Calculated properties

[scalar-relativistic r2SCAN] two-atom system of uncharged O and Cr in free space, lowest-energy state found, classical scattering from the repulsive branch, O incident on Cr at rest, as a function of laboratory energy (remark: not checked against measurements): Sn(E = 131 eV) = 92.1 eV Å², Sn(E = 392 eV) = 165 eV Å², Sn(E = 1308 eV) = 273 eV Å², Sn(E = 3923 eV) = 342 eV Å²
[scalar-relativistic r2SCAN] an isolated pair of neutral H and Ar atoms, lowest electronic state found, classical scattering by the repulsive part of the potential, Ar striking H at rest, by laboratory energy (remark: not checked against measurements): Sn(E = 4063 eV) = 155 eV Å², Sn(E = 12189 eV) = 191 eV Å², Sn(E = 40631 eV) = 176 eV Å², Sn(E = 121893 eV) = 137 eV Å²
[scalar-relativistic r2SCAN] an isolated pair of neutral Co and Hg atoms, lowest electronic state found, classical scattering by the repulsive part of the potential, Co striking Hg at rest, by laboratory energy (remark: not checked against measurements): Sn(E = 129 eV) = 210 eV Å², Sn(E = 388 eV) = 395 eV Å², Sn(E = 1294 eV) = 742 eV Å², Sn(E = 3881 eV) = 1240 eV Å²
[scalar-relativistic r2SCAN] two-atom system of uncharged Te and Re in free space, lowest-energy state found, classical scattering from the repulsive branch, Te incident on Re at rest, as a function of laboratory energy (remark: not checked against measurements): Sn(E = 169 eV) = 467 eV Å², Sn(E = 506 eV) = 911 eV Å², Sn(E = 1685 eV) = 1740 eV Å², Sn(E = 5056 eV) = 2940 eV Å²
[scalar-relativistic r2SCAN] two-atom system of uncharged Li and Fe in free space, lowest-energy state found, classical scattering from the repulsive branch, Fe incident on Li at rest, as a function of laboratory energy (remark: not checked against measurements): Sn(E = 905 eV) = 258 eV Å², Sn(E = 2714 eV) = 389 eV Å², Sn(E = 9047 eV) = 530 eV Å², Sn(E = 27140 eV) = 602 eV Å²
[scalar-relativistic r2SCAN] two-atom system of uncharged Co and Hf in free space, lowest-energy state found, classical scattering from the repulsive branch, Co incident on Hf at rest, as a function of laboratory energy (remark: not checked against measurements): Sn(E = 133 eV) = 190 eV Å², Sn(E = 399 eV) = 381 eV Å², Sn(E = 1330 eV) = 755 eV Å², Sn(E = 3991 eV) = 1270 eV Å²
[scalar-relativistic r2SCAN] two-atom system of uncharged Mo and Tl in free space, lowest-energy state found, classical scattering from the repulsive branch, Tl incident on Mo at rest, as a function of laboratory energy (remark: not checked against measurements): Sn(E = 313 eV) = 771 eV Å², Sn(E = 939 eV) = 1470 eV Å², Sn(E = 3130 eV) = 2820 eV Å², Sn(E = 9390 eV) = 4730 eV Å²
[scalar-relativistic r2SCAN] two-atom system of uncharged Ni and Rh in free space, lowest-energy state found, classical scattering from the repulsive branch, Rh incident on Ni at rest, as a function of laboratory energy (remark: not checked against measurements): Sn(E = 275 eV) = 488 eV Å², Sn(E = 826 eV) = 937 eV Å², Sn(E = 2753 eV) = 1770 eV Å², Sn(E = 8260 eV) = 2900 eV Å²
[scalar-relativistic r2SCAN] an isolated pair of neutral Ga and Xe atoms, lowest electronic state found, classical scattering by the repulsive part of the potential, Xe striking Ga at rest, by laboratory energy (remark: not checked against measurements): Sn(E = 288 eV) = 637 eV Å², Sn(E = 865 eV) = 1170 eV Å², Sn(E = 2883 eV) = 2180 eV Å², Sn(E = 8649 eV) = 3420 eV Å²
[scalar-relativistic r2SCAN] two-atom system of uncharged Cd and Ta in free space, lowest-energy state found, classical scattering from the repulsive branch, Ta incident on Cd at rest, as a function of laboratory energy (remark: not checked against measurements): Sn(E = 261 eV) = 653 eV Å², Sn(E = 783 eV) = 1270 eV Å², Sn(E = 2610 eV) = 2470 eV Å², Sn(E = 7829 eV) = 4190 eV Å²
[scalar-relativistic r2SCAN] two-atom system of uncharged Al and Ga in free space, lowest-energy state found, classical scattering from the repulsive branch, Ga incident on Al at rest, as a function of laboratory energy (remark: not checked against measurements): Sn(E = 358 eV) = 436 eV Å², Sn(E = 1075 eV) = 769 eV Å², Sn(E = 3584 eV) = 1270 eV Å², Sn(E = 10752 eV) = 1760 eV Å²
[scalar-relativistic r2SCAN] two-atom system of uncharged B and Pb in free space, lowest-energy state found, classical scattering from the repulsive branch, Pb incident on B at rest, as a function of laboratory energy (remark: not checked against measurements): Sn(E = 2017 eV) = 548 eV Å², Sn(E = 6050 eV) = 945 eV Å², Sn(E = 20167 eV) = 1520 eV Å², Sn(E = 60502 eV) = 2050 eV Å²
[scalar-relativistic r2SCAN] two-atom system of uncharged Si and Mo in free space, lowest-energy state found, classical scattering from the repulsive branch, Mo incident on Si at rest, as a function of laboratory energy (remark: not checked against measurements): Sn(E = 442 eV) = 582 eV Å², Sn(E = 1325 eV) = 1050 eV Å², Sn(E = 4416 eV) = 1700 eV Å², Sn(E = 13249 eV) = 2440 eV Å²
[scalar-relativistic r2SCAN] two-atom system of uncharged Ni and Tc in free space, lowest-energy state found, classical scattering from the repulsive branch, Tc incident on Ni at rest, as a function of laboratory energy (remark: not checked against measurements): Sn(E = 267 eV) = 465 eV Å², Sn(E = 800 eV) = 899 eV Å², Sn(E = 2668 eV) = 1720 eV Å², Sn(E = 8004 eV) = 2790 eV Å²
[scalar-relativistic r2SCAN] an isolated pair of neutral Al and Co atoms, lowest electronic state found, classical scattering by the repulsive part of the potential, Co striking Al at rest, by laboratory energy (remark: not checked against measurements): Sn(E = 318 eV) = 386 eV Å², Sn(E = 955 eV) = 696 eV Å², Sn(E = 3184 eV) = 1110 eV Å², Sn(E = 9553 eV) = 1530 eV Å²
[scalar-relativistic r2SCAN] two-atom system of uncharged As and Pb in free space, lowest-energy state found, classical scattering from the repulsive branch, As incident on Pb at rest, as a function of laboratory energy (remark: not checked against measurements): Sn(E = 136 eV) = 267 eV Å², Sn(E = 408 eV) = 521 eV Å², Sn(E = 1362 eV) = 997 eV Å², Sn(E = 4085 eV) = 1640 eV Å²
[scalar-relativistic r2SCAN] an isolated pair of neutral Y and La atoms, lowest electronic state found, classical scattering by the repulsive part of the potential, Y striking La at rest, by laboratory energy (remark: not checked against measurements): Sn(E = 164 eV) = 442 eV Å², Sn(E = 492 eV) = 831 eV Å², Sn(E = 1640 eV) = 1490 eV Å², Sn(E = 4920 eV) = 2400 eV Å²
[scalar-relativistic r2SCAN] two-atom system of uncharged Rh and La in free space, lowest-energy state found, classical scattering from the repulsive branch, La incident on Rh at rest, as a function of laboratory energy (remark: not checked against measurements): Sn(E = 235 eV) = 567 eV Å², Sn(E = 705 eV) = 1170 eV Å², Sn(E = 2350 eV) = 2280 eV Å², Sn(E = 7050 eV) = 3740 eV Å²
[scalar-relativistic r2SCAN] two-atom system of uncharged Fe and Cd in free space, lowest-energy state found, classical scattering from the repulsive branch, Cd incident on Fe at rest, as a function of laboratory energy (remark: not checked against measurements): Sn(E = 301 eV) = 575 eV Å², Sn(E = 904 eV) = 1050 eV Å², Sn(E = 3013 eV) = 1890 eV Å², Sn(E = 9039 eV) = 3060 eV Å²
[scalar-relativistic r2SCAN] two-atom system of uncharged Ne and Sc in free space, lowest-energy state found, classical scattering from the repulsive branch, Sc incident on Ne at rest, as a function of laboratory energy (remark: not checked against measurements): Sn(E = 323 eV) = 356 eV Å², Sn(E = 968 eV) = 569 eV Å², Sn(E = 3228 eV) = 903 eV Å², Sn(E = 9683 eV) = 1120 eV Å²
[scalar-relativistic r2SCAN] an isolated pair of neutral Cd and Re atoms, lowest electronic state found, classical scattering by the repulsive part of the potential, Re striking Cd at rest, by laboratory energy (remark: not checked against measurements): Sn(E = 266 eV) = 675 eV Å², Sn(E = 797 eV) = 1300 eV Å², Sn(E = 2656 eV) = 2540 eV Å², Sn(E = 7969 eV) = 4320 eV Å²
[scalar-relativistic r2SCAN] an isolated pair of neutral Si and Sb atoms, lowest electronic state found, classical scattering by the repulsive part of the potential, Sb striking Si at rest, by laboratory energy (remark: not checked against measurements; the basis may hold a barely bound electron too tightly): Sn(E = 16006 eV) = 2880 eV Å²
[scalar-relativistic r2SCAN] an isolated pair of neutral Ne and Te atoms, lowest electronic state found, classical scattering by the repulsive part of the potential, Ne striking Te at rest, by laboratory energy (remark: not checked against measurements): Sn(E = 116 eV) = 93.9 eV Å², Sn(E = 347 eV) = 173 eV Å², Sn(E = 1158 eV) = 281 eV Å², Sn(E = 3474 eV) = 396 eV Å²
[scalar-relativistic r2SCAN] an isolated pair of neutral Mn and Y atoms, lowest electronic state found, classical scattering by the repulsive part of the potential, Y striking Mn at rest, by laboratory energy (remark: not checked against measurements): Sn(E = 262 eV) = 449 eV Å², Sn(E = 785 eV) = 872 eV Å², Sn(E = 2618 eV) = 1640 eV Å², Sn(E = 7855 eV) = 2500 eV Å²
[scalar-relativistic r2SCAN] an isolated pair of neutral H and Cs atoms, lowest electronic state found, classical scattering by the repulsive part of the potential, Cs striking H at rest, by laboratory energy (remark: not checked against measurements): Sn(E = 13285 eV) = 278 eV Å², Sn(E = 39855 eV) = 370 eV Å², Sn(E = 132851 eV) = 440 eV Å², Sn(E = 398552 eV) = 426 eV Å²
[scalar-relativistic r2SCAN] two-atom system of uncharged Na and Nb in free space, lowest-energy state found, classical scattering from the repulsive branch, Na incident on Nb at rest, as a function of laboratory energy (remark: not checked against measurements): Sn(E = 125 eV) = 137 eV Å², Sn(E = 374 eV) = 227 eV Å², Sn(E = 1247 eV) = 377 eV Å², Sn(E = 3742 eV) = 525 eV Å²
[scalar-relativistic r2SCAN] two-atom system of uncharged N and V in free space, lowest-energy state found, classical scattering from the repulsive branch, V incident on N at rest, as a function of laboratory energy (remark: not checked against measurements): Sn(E = 464 eV) = 298 eV Å², Sn(E = 1391 eV) = 536 eV Å², Sn(E = 4637 eV) = 833 eV Å², Sn(E = 13911 eV) = 1010 eV Å²
[scalar-relativistic r2SCAN] two-atom system of uncharged Li and Rh in free space, lowest-energy state found, classical scattering from the repulsive branch, Li incident on Rh at rest, as a function of laboratory energy (remark: not checked against measurements): Sn(E = 107 eV) = 23.6 eV Å², Sn(E = 320 eV) = 37.9 eV Å², Sn(E = 1067 eV) = 56.2 eV Å², Sn(E = 3202 eV) = 66.5 eV Å²
[scalar-relativistic r2SCAN] two-atom system of uncharged Ar and W in free space, lowest-energy state found, classical scattering from the repulsive branch, W incident on Ar at rest, as a function of laboratory energy (remark: not checked against measurements): Sn(E = 560 eV) = 705 eV Å², Sn(E = 1681 eV) = 1290 eV Å², Sn(E = 5602 eV) = 2310 eV Å², Sn(E = 16806 eV) = 3580 eV Å²
[scalar-relativistic r2SCAN] two-atom system of uncharged Mg and Sr in free space, lowest-energy state found, classical scattering from the repulsive branch, Mg incident on Sr at rest, as a function of laboratory energy (remark: not checked against measurements): Sn(E = 128 eV) = 165 eV Å², Sn(E = 383 eV) = 264 eV Å², Sn(E = 1277 eV) = 427 eV Å², Sn(E = 3832 eV) = 585 eV Å²
[scalar-relativistic r2SCAN] an isolated pair of neutral Sc and Ti atoms, lowest electronic state found, classical scattering by the repulsive part of the potential, Sc striking Ti at rest, by laboratory energy (remark: not checked against measurements): Sn(E = 194 eV) = 310 eV Å², Sn(E = 582 eV) = 546 eV Å², Sn(E = 1939 eV) = 937 eV Å², Sn(E = 5818 eV) = 1310 eV Å²
[scalar-relativistic r2SCAN] two-atom system of uncharged Sr and Pd in free space, lowest-energy state found, classical scattering from the repulsive branch, Pd incident on Sr at rest, as a function of laboratory energy (remark: not checked against measurements): Sn(E = 221 eV) = 506 eV Å², Sn(E = 664 eV) = 997 eV Å², Sn(E = 2215 eV) = 1910 eV Å², Sn(E = 6644 eV) = 3010 eV Å²